{"formula": "amorphous indium-zinc oxide (1:5 In:Zn)", "case": "Zn atom (bonded to 4 O at 1.94 to 2.04 Å), defect-free quenched configuration #2", "xc": "LAK on r²SCAN geometries", "remark": "such values missed their lab check; a learned potential made the glass", "nuclear quadrupole coupling constant C_Q of ⁶⁷Zn [MHz]": -17.5}
{"formula": "Ga3≡N• dangling bond near the Si₃N₄/polar GaN interfaces", "case": "1.0 Å into the GaN from interface 2, the N face, (000-1), of GaN against Si3N4, total charge 0, reaction: among the atoms of N• + H2, a step that breaks N-Si and forms N-H and Si-N", "xc": "r²SCAN + transition-state theory with a kT/h prefactor", "remark": "one path at one site in one model; a more direct path may be much lower; not checked against measurements", "log10(k_forward [s⁻¹]), ZPE included, at 125 °C": -0.5, "log10(k_forward [s⁻¹]), ZPE included, at 400 °C": 5.2}
{"formula": "moly disilicide", "sg": "#139", "case": "C11b-type, [100] tensile test with a constant 2 GPa hydrostatic tensile preload, lateral and shear stresses relaxed, stress and strain zeroed at the preload", "xc": "GGA-PBEsol", "true stress in tension at 1% strain [GPa]": 3.60, "true stress in tension at 2.5% strain [GPa]": 8.68, "true stress in tension at 5% strain [GPa]": 16.3, "true stress in tension at 7.5% strain [GPa]": 22.9, "true stress in tension at 10% strain [GPa]": 28.5, "true stress in tension at 12.5% strain [GPa]": 33.0}
{"formula": "amorphous indium-gallium oxide (1:2 In:Ga)", "case": "O atom (bonded to 3 Ga; 2.60 Å from the defect) at an O vacancy (charge +2; the missing O was bonded to 1 In and 2 Ga; nearest metals Ga at 1.8 Å, Ga at 2.2 Å, In at 2.7 Å, Ga at 3.5 Å and Ga at 3.5 Å)", "xc": "r²SCAN", "remark": "such values missed their lab check; a learned potential made the glass; includes a lasting rearrangement of the glass", "C_Q (e²qQ/h) of ¹⁷O [MHz]": 6.31, "η (EFG)": 0.66}
{"formula": "corundum (aluminium oxide)", "case": "complex of a Ge-on-Al substitution and a H interstitial, charge 0, atom: Ge with 1 H at 1.48 Å and 6 O at 2.02 to 2.04 Å, part of the defect", "xc": "PBEsol ΔSCF on r²SCAN geometries", "remark": "such values missed their lab check", "ΔEB(Ge 2p) relative to Ge_Al (q = +1) [eV]": -1.22}
{"formula": "gaseous BCl2(NHMe2)", "case": "name: dichloro(dimethylamine)boron", "xc": "ωB97M-V//ωB97X-D3(BJ)", "remark": "not checked against measurements", "first adiabatic ionization energy [eV]": 5.10}
{"formula": "Si-doped monoclinic ZrO₂ (P21/c) with 6.25% of cation sites substituted", "case": "coherent with the (001) plane of the polar phase at +2% biaxial strain, in its own most stable orientation, one SQS supercell (Zr₃₀Si₂O₆₄)", "xc": "GGA-PBEsol", "remark": "not checked against measurements", "calculated band-gap energy (counting any defect levels) [eV]": 3.7}
{"formula": "amorphous Ga-Zn oxide (Ga:Zn = 2:1)", "case": "O atom (bonded to 3 Ga; 3.60 Å from the defect) at interstitial H (charge +1; as a hydroxyl; nearest metals Ga at 2.2 Å, Ga at 2.3 Å, Ga at 2.6 Å, Ga at 2.8 Å and Ga at 3.4 Å)", "xc": "HSE06 on r²SCAN geometries", "remark": "such values missed their lab check; a learned potential made the glass", "C_Q (e²qQ/h) of ¹⁷O [MHz]": 4.83}
{"formula": "fragmentation of a free LiF molecule into atomic lithium and the F⁻ anion upon electron capture", "xc": "r²SCAN-D4//ωB97X-D3(BJ)", "remark": "not checked against measurements", "thermochemical threshold at 0 K [eV]": 2.45}
{"formula": "niobium(IV) oxide", "sg": "#88", "xc": "rev-vdW-DF2", "remark": "not checked against measurements", "heat of formation [eV/atom]": -2.7, "expt.": "NbO2 (deformed rutile, I41/a): formation enthalpy -187.8 kcal/mol (298.15 K, third-law analysis of data at 1100-1300 K, equilibrium with Nb)"}
{"formula": "non-crystalline InGaZnO₄", "case": "Zn atom (bonded to 4 O; 3.38 Å from the defect) at an O vacancy (charge +2; the missing O was bonded to 2 Ga and 1 Zn; nearest metals Ga at 2.1 Å, Zn at 2.2 Å, Ga at 2.6 Å, Zn at 3.0 Å and In at 3.2 Å)", "xc": "HSE06 on r²SCAN geometries", "remark": "such values missed their lab check; a learned potential made the glass", "nuclear quadrupole coupling constant C_Q of ⁶⁷Zn [MHz]": 30.3}
{"formula": "dissociation of adsorbed SiHCl₃ into SiHCl₂* and Cl* on Si-terminated NiSi₂(111)", "xc": "harmonic transition-state theory on r²SCAN+rVV10//rev-vdW-DF2", "remark": "the same calculation in rev-vdW-DF2 missed its lab check on barriers", "log10(k1/s⁻¹), forward step, T = 200 °C": 5.6, "log10(k1/s⁻¹), forward step, T = 300 °C": 6.8, "log10(k1/s⁻¹), forward step, T = 400 °C": 7.6, "log10 of the backward rate constant in site⁻¹ s⁻¹ at 300 °C and unit coverages": -2.1, "reactive sticking coefficient at 300 °C (log10)": -5.9}
{"formula": "CH adlayer on the W(110) surface", "case": "lateral cell area: 1.14 nm²", "xc": "rev-vdW-DF2", "E_form per adsorbate (mean, 0.9 nm⁻², reference states CH₄(g), H₂(g)) [eV]": -0.11, "E_form per adsorbate (mean, 3.5 nm⁻², reference states CH₄(g), H₂(g)) [eV]": -0.20, "E_form per adsorbate (mean, 5.3 nm⁻², reference states CH₄(g), H₂(g)) [eV]": 0.05, "E_form per adsorbate (mean, 7.0 nm⁻², reference states CH₄(g), H₂(g)) [eV]": 0.18, "E_form per adsorbate (mean, 8.8 nm⁻², reference states CH₄(g), H₂(g)) [eV]": 0.31, "E_form per adsorbate (mean, 10.5 nm⁻², reference states CH₄(g), H₂(g)) [eV]": 0.41}
{"formula": "first transition state in the aqueous cleavage of the Si-Si bond of Si(SiH3)F2-SiH3 (a cluster model of silicon) by HF", "case": "3 further explicit waters, etchant at 1 mol/L, associative path; at this point: Si-F forms and H transfer", "xc": "B3LYP-D4/C-PCM", "length of the Si–Si bond to the leaving group [Å]": 2.347, "imaginary frequency (absolute value) [cm⁻¹]": 95, "internuclear distance of the nascent Si–F bond [Å]": 2.498, "∠(incoming group···central atom–leaving group) [degrees]": 74}
{"formula": "clean h-La₂O₃(0001) surface", "xc": "r²SCAN ΔSCF on r²SCAN+rVV10 geometries", "remark": "its lab check passed, but had no case like this; the substrate's O line converged slowly", "O 1s binding energy (interior line, about 5 Å deep, referenced to the vacuum level, calibrated to one measured line) [eV]": 533.14}
{"formula": "amorphous gallium-zinc oxide (1:5 Ga:Zn)", "case": "O atom (neighbours Zn at 1.95 Å (which has 3 O), Zn at 1.96 Å (4 O), Zn at 2.10 Å (4 O), Zn at 2.17 Å (5 O); 2.36 Å from the defect) at an O vacancy (charge +1; the missing O was bonded to 1 Ga and 2 Zn; nearest metals Zn at 1.5 Å, Zn at 1.8 Å, Ga at 2.9 Å, Zn at 3.0 Å and Zn at 3.5 Å)", "xc": "HSE06 on r²SCAN geometries", "remark": "not checked against measurements; a learned potential made the glass; it may ionize in a larger cell; this form is never the stable one in HSE06", "one-third of the trace of the ¹⁷O hyperfine tensor [MHz]": -66.5, "oxygen-17 principal hyperfine parameter A of smallest magnitude [MHz]": -56.1, "principal value of A(¹⁷O) with the second-largest magnitude [MHz]": -56.4, "principal ¹⁷O hyperfine coupling constant of largest magnitude [MHz]": -87.1}